Computed values

rev-vdW-DF2 run on solid Sm(C4H14NSi2)3(thf)2 (C4H14NSi2 has SMILES C[SiH](C)[N-][SiH](C)C), molecular crystal, space group P21/c, 4 formula units per primitive cell finished: average Sm–N bond length = 2.325 Å, average Sm–O bond length = 2.463 Å, shortest Si···H contact between neighbouring molecules = 3.13 Å, closest approach of hydrogen atoms in different molecules = 2.15 Å, shortest C···H contact between neighbouring molecules = 2.87 Å